We ran HSE06 ΔSCF on r2SCAN+rVV10 geometries on a C atom (in C9H24HfN3; bonded to 3 H and C; one of 3 alike) of the adsorbed product of the step O-H* + Hf(NEtMe)4 → O-Hf(NEtMe)3* + HNEtMe on Al2O3(0001) (α phase, hydroxylated, terminal OH: 5.1 nm⁻², bridging OH: 5.1 nm⁻²) (at a coverage of 0.73/nm²) (remark: its lab check passed, but had no case like this; the product may have lower forms) and found that its C 1s binding energy (referenced to the vacuum level of the adsorbate-free surface, calibrated to one measured line) is 289.71 eV.
When an extra La atom in amorphous MgSiO3 (charge 0, mean over cells' lowest sites) is calculated with DFT-r2SCAN (remark: this method missed its lab check; a learned potential made the glass; charge or spin leaves the guest in some cells), the shortest interatomic distance from La is 2.36 Å.
We ran HSE06-D3//r2SCAN+rVV10 on OH adsorbed on diamond(111), with one H on each top C atom (coverage 1.14 per nm², reacted: OH2 (with H from the surface, unbound)) (remark: not checked against measurements) and found that its reactive adsorption energy E_ads vs. gas-phase adsorbate (more negative = stronger binding) is -1.11 eV.
We ran PBEsol on HSE06 geometries on hafnium-site tungsten in hafnium dioxide in Pca2_1 (charge -3, spin 1/2, about C1 symmetry, nucleus: Hf with 7 O at 2.04 to 2.51 Å, 2.94 Å from the atom with the most spin) (remark: hardly checked against measurements for such a metal; the electron may be partly the host's own; the isotropic part lacks core polarization) and found that its isotropic hyperfine coupling constant of ¹⁷⁷Hf is -6.36 MHz and its ¹⁷⁷Hf dipolar HFC A_dip (A∥ = A_iso + 2A_dip) is 0.84 MHz.